Simulation summary

AlMo3 (Pm-3n, #223), carbon trapped by the molybdenum vacancy by r2SCAN+rVV10 on rescaled r2SCAN geometries (remark: not checked against measurements) → common logarithm of the vacancy content per matrix atom that puts half of the C in C–vacancy complexes at 100 °C -26.3, common logarithm of the vacancy content per matrix atom that puts half of the C in C–vacancy complexes at 400 °C -14.9, common logarithm of the vacancy content per matrix atom that puts half of the C in C–vacancy complexes at 800 °C -9.6
the gas-phase abstraction SiF4 + GeH3 → SiF3 + GeH3F by CCSD(T)//ωB97X-D3(BJ) → enthalpy change from reactants to products at 298 K 159.8 kJ/mol
gas-phase abstraction by OH from Ni(tmeda)Cl2, giving Ni(CH3N(CH2)CH2CH2N(CH3)CH3)Cl2 and H2O, tmeda: tetramethylethylenediamine by ωB97X-D3(BJ) (remark: spin-contaminated) → q_Hirshfeld(Ni) in product 1 0.20 e
dissociation of adsorbed Si(CH3)2(CHCH2) into adsorbed Si(CH3)(CHCH2) and CH3 on the (101) surface of θ-CuAl2, Al/Cu-terminated by harmonic transition-state theory on RPBE//rev-vdW-DF2 (remark: the surface itself rearranges) → log10 of the reverse rate coefficient in s⁻¹ per surface site at 300 °C, for unit coverages of the reacting species 7.3